Task: estimate the HSE06 result for Ru2Bi3ScO9 (space group No. 12) (at 15 GPa).
Answer: net moment 0.14 μB/atom

Task: estimate the r2SCAN result for In2AuPtLa (space group No. 129) (remark: doubtful: it includes the strain energy of another functional's geometry).
Answer: energy of formation -0.80 eV/atom

Q: What does PET-OMat-S (machine-learned potential) give for Hf2ZrSiC4 (space group No. 160)?
A: The volume is 11.7 Å³/atom.

Task: estimate the SevenNet-l3i5+D3(BJ) (machine-learned potential) result for C6H14N4O4S2 (space group No. 2) (remark: doubtful: it relaxed to a cell whose proportions differ from the given one's by over 8%).
Answer: energy of formation -0.45 eV/atom

Task: estimate the optB86b-vdW result for Ru2CoAl2 (space group I4/mmm).
Answer: net moment 0.53 μB/atom

Task: estimate the r2SCAN result for WNb11 (space group No. 71) (at 20 GPa).
Answer: lattice constant a 4.515 Å, lattice constant b 9.017 Å, lattice constant c 9.571 Å, density 10.28 g/cm³, mean distance to the nearest neighbour 2.744 Å and shortest distance from W to its first shell of neighbours 2.734 Å

Q: What does r2SCAN-L give for Ni5Si3 (space group Cmmm)?
A: The computed band gap is 0.00 eV.

Q: What does r2SCAN+D3(BJ) give for copper aluminium diselenide (space group No. 160) (remark: doubtful: it includes the strain energy of another functional's geometry)?
A: The energy of formation is -0.63 eV/atom.

Q: What does HSE06 give for GaYSiGe (space group No. 123) (remark: doubtful: the k-mesh, or the interpolation on it, may be too coarse)?
A: The density of states within about 0.2 eV of the Fermi level is 0.388 states/eV per atom.

Q: What does HSE06 give for SrLaFe2O5 (space group P4/mmm)?
A: The net moment is 1.00 μB/atom.

Task: estimate the AM05 result for Ba2NaRbP2 (space group No. 115).
Answer: energy of formation -0.64 eV/atom

Task: estimate the PBEsol result for In3P2As (space group No. 115) (P-4m2 order with 22% unlike pairs).
Answer: energy relative to the P-4m2 order with 44% unlike pairs -0.474 meV/atom